First-principles data

At the r2SCAN+rVV10 level, a free-standing (011) film of 8 cation layers cut from polar orthorhombic (Pca21) Hf0.5Zr0.5O2 (polar axis c, Hf and Zr in alternate planes, at -3% biaxial strain, with 1 × (OH⁻ added on the positive face and H⁺ added on the negative face) per 35 Å² cell) (remark: not checked against measurements) shows a polar displacement in the film's middle as a share of the bulk's (along the bulk's direction) of 95 %, a polar displacement of the cations relative to the anions in the film's middle (in-plane magnitude) of 0.172 Å and a polar displacement of the cations relative to the anions in the film's middle (toward the positive face) of 0.236 Å. According to r2SCAN+rVV10, an unsupported 4-cation-layer (101) slab cleaved from ferroelectric o-HfO₂ (Pca21) (polarization along the c axis, (1×2) surface cell, 1 O²⁻ added to the positive side and 1 removed from the negative side per 73 Å²) (remark: not checked against measurements; it may have no barrier to the lower form; only metastable) has a polar displacement in the film's middle as a share of the bulk's (along the bulk's direction) of 124 %, a polar displacement of the cations relative to the anions in the film's middle (in-plane magnitude) of 0.224 Å and a polar displacement of the cations relative to the anions in the film's middle (toward the positive face) of 0.282 Å.